gaseous YH(OiPr)2, name: hydridodiisopropoxoyttrium by binary-encounter-Bethe (BEB) theory on G0W0 levels//ωB97X-D3(BJ) (remark: not checked against measurements) → peak total electron-impact ionization cross section 26.6 Å², electron energy at the peak of the ionization cross section 75 eV
gaseous PH2(NHMe), name: (methylamino)phosphine by binary-encounter-Bethe (BEB) theory on Hartree-Fock orbitals with an ωB97M-V threshold (remark: this method missed its lab check) → peak total electron-impact ionization cross section 9.52 Å²
gaseous GeH3Ph, name: phenylgermane by binary-encounter-Bethe (BEB) theory on Hartree-Fock orbitals with an ωB97M-V threshold (remark: this method missed its lab check) → peak total electron-impact ionization cross section 16.8 Å²
gaseous Pt(CO)2(PMe3), name: dicarbonyl(trimethylphosphine)platinum by binary-encounter-Bethe (BEB) theory on Hartree-Fock orbitals with an ωB97M-V threshold (remark: not checked against measurements) → peak total electron-impact ionization cross section 23.0 Å², electron energy at the peak of the ionization cross section 79 eV
gaseous ZrCp(OH), name: (cyclopentadienyl)(hydroxo)zirconium by binary-encounter-Bethe (BEB) theory on G0W0 levels//ωB97X-D3(BJ) (remark: not checked against measurements) → peak total electron-impact ionization cross section 20.6 Å², electron energy at the peak of the ionization cross section 68 eV
gaseous SiOI, name: iodooxosilicon by binary-encounter-Bethe (BEB) theory on G0W0 levels//ωB97X-D3(BJ) (remark: this method missed its lab check) → peak total electron-impact ionization cross section 9.73 Å²
gaseous SnCl3(NSi2H6), name: trichloro(disilylamido)tin by binary-encounter-Bethe (BEB) theory on Hartree-Fock orbitals with an ωB97M-V threshold (remark: this method missed its lab check) → peak total electron-impact ionization cross section 21.2 Å²
gaseous PF4, name: phosphorus tetrafluoride by binary-encounter-Bethe (BEB) theory on G0W0 levels//ωB97X-D3(BJ) (remark: this method missed its lab check) → peak total electron-impact ionization cross section 7.07 Å²
gaseous Mo(NMe2)3, name: tris(dimethylamido)molybdenum by binary-encounter-Bethe (BEB) theory on G0W0 levels//ωB97X-D3(BJ) (remark: not checked against measurements) → peak total electron-impact ionization cross section 33.8 Å², electron energy at the peak of the ionization cross section 71 eV
gaseous Te(SMe)2, name: bis(methanethiolato)tellurium by binary-encounter-Bethe (BEB) theory on G0W0 levels//ωB97X-D3(BJ) (remark: this method missed its lab check) → peak total electron-impact ionization cross section 20.4 Å²
gaseous As(OH), name: hydroxoarsenic by binary-encounter-Bethe (BEB) theory on G0W0 levels//ωB97X-D3(BJ) (remark: this method missed its lab check) → peak total electron-impact ionization cross section 6.03 Å²
gaseous InCl(OH), name: chloro(hydroxo)indium by binary-encounter-Bethe (BEB) theory on Hartree-Fock orbitals with an ωB97M-V threshold (remark: this method missed its lab check) → peak total electron-impact ionization cross section 8.74 Å²
gaseous HfF4(SMe2), name: (dimethyl sulfide)tetrafluorohafnium by binary-encounter-Bethe (BEB) theory on G0W0 levels//ωB97X-D3(BJ) (remark: not checked against measurements) → peak total electron-impact ionization cross section 17.5 Å², electron energy at the peak of the ionization cross section 92 eV
gaseous MgH(NEt2), name: (diethylamido)hydridomagnesium by binary-encounter-Bethe (BEB) theory on G0W0 levels//ωB97X-D3(BJ) (remark: this method missed its lab check) → peak total electron-impact ionization cross section 18.0 Å²
gaseous CoF2(NH2), name: amidodifluorocobalt by binary-encounter-Bethe (BEB) theory on G0W0 levels//ωB97X-D3(BJ) (remark: not checked against measurements) → peak total electron-impact ionization cross section 8.34 Å², electron energy at the peak of the ionization cross section 112 eV
gaseous HfCl2(OMe)2, name: dichlorodimethoxohafnium by binary-encounter-Bethe (BEB) theory on G0W0 levels//ωB97X-D3(BJ) (remark: not checked against measurements) → peak total electron-impact ionization cross section 20.4 Å², electron energy at the peak of the ionization cross section 76 eV
gaseous Ti(MeCp)Cl3, name: trichloro(methylcyclopentadienyl)titanium by binary-encounter-Bethe (BEB) theory on G0W0 levels//ωB97X-D3(BJ) (remark: not checked against measurements) → peak total electron-impact ionization cross section 28.2 Å², electron energy at the peak of the ionization cross section 71 eV
gaseous RhCp(CO)(N2), name: carbonyl(cyclopentadienyl)(dinitrogen)rhodium by binary-encounter-Bethe (BEB) theory on G0W0 levels//ωB97X-D3(BJ) (remark: not checked against measurements) → peak total electron-impact ionization cross section 24.8 Å², electron energy at the peak of the ionization cross section 78 eV
gaseous MoCp(allyl)(CO), name: (allyl)(carbonyl)(cyclopentadienyl)molybdenum by binary-encounter-Bethe (BEB) theory on G0W0 levels//ωB97X-D3(BJ) (remark: not checked against measurements; a ground state's spin is unsure) → peak total electron-impact ionization cross section 30.7 Å², electron energy at the peak of the ionization cross section 71 eV
gaseous SnCl3(OPh), name: trichloro(phenoxo)tin by binary-encounter-Bethe (BEB) theory on G0W0 levels//ωB97X-D3(BJ) (remark: this method missed its lab check) → peak total electron-impact ionization cross section 28.2 Å²
gaseous SnMeBr2, name: dibromo(methyl)tin by binary-encounter-Bethe (BEB) theory on G0W0 levels//ωB97X-D3(BJ) (remark: this method missed its lab check) → peak total electron-impact ionization cross section 16.3 Å²
gaseous AsH2(tBu), name: (tert-butyl)arsine by binary-encounter-Bethe (BEB) theory on Hartree-Fock orbitals with an ωB97M-V threshold (remark: this method missed its lab check) → peak total electron-impact ionization cross section 15.2 Å²
gaseous Al(NEtMe)3, name: tris(ethylmethylamido)aluminium by binary-encounter-Bethe (BEB) theory on Hartree-Fock orbitals with an ωB97M-V threshold (remark: this method missed its lab check) → peak total electron-impact ionization cross section 34.1 Å²